Computed values

When F1 N1 Sr2 [R3̄m, No. 166] is calculated with HSE, the high-frequency relative permittivity is 3.95, the refractive index (RI) is 1.99, the refractive index anisotropy (Δn) is 0.164, the normal-incidence reflectivity from ε∞ is 0.109 and the electronic contribution to the polarizability is 8.92 Å³ per formula unit. When Tl4HgI6 [P4/mnc] is calculated with HSE, the high-frequency relative permittivity is 6.21, the refractive index (RI) is 2.49, the refractive index anisotropy (Δn) is 0.098, the normal-incidence reflectivity from ε∞ is 0.183 and the electronic contribution to the polarizability is 61.2 Å³ per formula unit. When double perovskite Sr₂TbRuO₆ is calculated with HSE, the high-frequency relative permittivity is 4.82, the refractive index (RI) is 2.19, the refractive index anisotropy (Δn) is 0.017, the normal-incidence reflectivity from ε∞ is 0.140 and the electronic contribution to the polarizability is 18.4 Å³ per formula unit. When Ag2AlAsS4 [P1] is calculated with r²SCAN, the high-frequency relative permittivity is 6.65, the ε_ion is 4.39, the refractive index (RI) is 2.58, the refractive index anisotropy (Δn) is 0.148, the normal-incidence reflectivity from ε∞ is 0.195 and the electronic contribution to the polarizability is 28.3 Å³ per formula unit. When Ag1 B1 O2 [I4̄2d, No. 122] is calculated with HSE, the high-frequency relative permittivity is 4.04, the refractive index (RI) is 2.01, the refractive index anisotropy (Δn) is 0.005, the normal-incidence reflectivity from ε∞ is 0.113 and the electronic contribution to the polarizability is 4.43 Å³ per formula unit. We ran r2SCAN+U and HSE06 on rutile NiF₂ [P4₂/mnm, No. 136] and found that its high-frequency relative permittivity is 2.45, its ε_ion is 2.44, its refractive index (RI) is 1.57, its refractive index anisotropy (Δn) is 0.033, its normal-incidence reflectivity from ε∞ is 0.049 and its electronic contribution to the polarizability is 2.60 Å³ per formula unit. When it is measured, the refractive index is 1.56. We ran r²SCAN on the magnesium rhodium fluoride MgRhF₅ [C2/c, No. 15] (remark: has imaginary modes) and found that its high-frequency relative permittivity is 2.76, its refractive index (RI) is 1.66, its refractive index anisotropy (Δn) is 0.322, its normal-incidence reflectivity from ε∞ is 0.062, its electronic contribution to the polarizability is 7.94 Å³ per formula unit and its highest polar longitudinal optical phonon frequency is 660 1/cm. When Cu2 S3 Se1 Sn1 Zn1 [P1, No. 1] is calculated with r²SCAN, the high-frequency relative permittivity is 10.1, the ε_ion is 2.59, the refractive index (RI) is 3.18, the refractive index anisotropy (Δn) is 0.070, the normal-incidence reflectivity from ε∞ is 0.272 and the electronic contribution to the polarizability is 29.6 Å³ per formula unit. When Ca1 H2 O7 P2 [C2/c, No. 15] is calculated with r²SCAN, the high-frequency relative permittivity is 2.41, the ε_ion is 3.53, the refractive index (RI) is 1.55, the refractive index anisotropy (Δn) is 0.082, the normal-incidence reflectivity from ε∞ is 0.047 and the electronic contribution to the polarizability is 10.9 Å³ per formula unit. Measurements on Ca1 H2 O7 P2 (phase not stated) find a refractive index of 1.518 (at 589 nm, along c). We ran r²SCAN on Cl1 O3 Sr1 V1 [Pnma, No. 62] and found that its high-frequency relative permittivity is 3.88, its ε_ion is 9.83, its refractive index (RI) is 1.97, its refractive index anisotropy (Δn) is 0.313, its normal-incidence reflectivity from ε∞ is 0.107 and its electronic contribution to the polarizability is 10.8 Å³ per formula unit. When the potassium europium palladium oxide KEuPdO₃ [C2/m, No. 12] is calculated with HSE, the high-frequency relative permittivity is 4.49, the refractive index (RI) is 2.12, the refractive index anisotropy (Δn) is 0.347, the normal-incidence reflectivity from ε∞ is 0.129 and the electronic contribution to the polarizability is 11.7 Å³ per formula unit. When the chromium molybdenum oxide CrMoO₄ [Cmmm, No. 65] is calculated with HSE, the high-frequency relative permittivity is 6.63, the refractive index (RI) is 2.57, the refractive index anisotropy (Δn) is 0.362, the normal-incidence reflectivity from ε∞ is 0.194 and the electronic contribution to the polarizability is 9.89 Å³ per formula unit. When spinel Ni₂GeO₄ is calculated with PBEsol+U, the high-frequency relative permittivity is 4.68, the ε_ion is 4.66, the refractive index (RI) is 2.16, the refractive index anisotropy (Δn) is 0.000, the normal-incidence reflectivity from ε∞ is 0.135 and the electronic contribution to the polarizability is 9.21 Å³ per formula unit. When the magnesium tin silicide Mg₄SnSi [R3̄m, No. 166] is calculated with r²SCAN, the high-frequency relative permittivity is 14.0, the ε_ion is 7.27, the refractive index (RI) is 3.74, the refractive index anisotropy (Δn) is 0.014, the normal-incidence reflectivity from ε∞ is 0.335 and the electronic contribution to the polarizability is 27.3 Å³ per formula unit. We ran HSE on Ca2FeN2 [C2/m] and found that its high-frequency relative permittivity is 6.40, its refractive index (RI) is 2.53, its refractive index anisotropy (Δn) is 0.265, its normal-incidence reflectivity from ε∞ is 0.188 and its electronic contribution to the polarizability is 12.0 Å³ per formula unit. We ran r2SCAN+U and HSE06 on Mn1 O6 Te1 Ti1 [P3̄1c, No. 163] and found that its high-frequency relative permittivity is 4.26, its ε_ion is 12.5, its refractive index (RI) is 2.06, its refractive index anisotropy (Δn) is 0.281, its normal-incidence reflectivity from ε∞ is 0.120 and its electronic contribution to the polarizability is 13.1 Å³ per formula unit.